Calculated properties

At the HSE06 level, the (010) surface of MnPt$_6$Zn$_5$ in Cmmm, no. 65 (6.0-Å-thick slab) (remark: not the ground state) shows a magnetic moment per atom of 0.4 μB per atom. According to SevenNet-0 (machine-learned potential), a neutral Hf-on-Co antisite (10-fold site) in HfCoSn in P-62c (36-atom cell, from the pure elements) has an energy of formation of 1.9 eV. At the WC level, Ca substituting for Ba in Ba2Au3AgGa4 in C222 (1 in 6) shows a N(E) within ~0.4 eV of E$_F$ of 0.501 states/eV per atom. At the HSEsol level, Pd6NiAg in P4/mmm shows a N(E) within ~0.4 eV of E$_F$ of 0.470 states/eV per atom, a DOS spin polarization near E$_F$ of -51.06 % and a highest spin magnetic moment among all atomic sites of 1.431 Bohr magnetons.